Simulation summary

Rh2PdAuNi4Ge4 (I4mm, no. 107), (001) biaxial strain, ε = -0.8% by DFT-r2SCAN -> density of states within about 0.4 eV of the Fermi level 0.286 states/eV per atom, energy relative to the unstrained cell 1.433 meV/atom, mean in-plane stress, positive in tension -2.150 GPa
Mg6Ti2NbPb3 (C2/m, no. 12) by DFT-PBEsol -> density of states within about 0.4 eV of the Fermi level 0.710 states/eV per atom
Sc4HfTaCo6 (I4/mmm) by vdW-DF2 -> density of states within about 0.4 eV of the Fermi level 0.715 states/eV per atom, spin polarisation near the Fermi level 13.28 %, largest spin moment on one atom 0.713 μB
TaTiCo (Ima2, no. 46) by rVV10 -> density of states within about 0.4 eV of the Fermi level 1.268 states/eV per atom, energy of mixing from Ta2Co and Ti2Co in the I4/mcm structure 15.61 meV/atom